Within HSE06//r²SCAN+rVV10, the clean GaAs(110) surface after uptake of 5.9 Br atoms/nm² (1.35 nm^2 surface supercell) (remark: a rebuilt layer, which a real surface needn't reach; r2SCAN+rVV10 missed its lab check on level shifts) is found to have a highest occupied level of the slab's upper half (relative to vacuum) of -6.58 eV and a lowest unoccupied level of the slab's upper half (relative to vacuum) of -4.63 eV.

Within r²SCAN+rVV10, hydroxylated monoclinic ZrO2(-111), with 4.5 bridging OH per nm², after adsorbing 0.8 HCl per nm² (1.33 nm² cell) (remark: a rebuilt layer, which a real surface needn't reach) is found to have a highest occupied level of the slab's upper half (relative to vacuum) of -6.67 eV and a lowest unoccupied level of the slab's upper half (relative to vacuum) of -2.38 eV.